DFT results

Br1 C2 N2 Rb1 in C2/m, biaxially strained by -2.25% in the (001) plane, cell otherwise fixed
functional: WC
remark: doubtful
computed band gap: 5.4 eV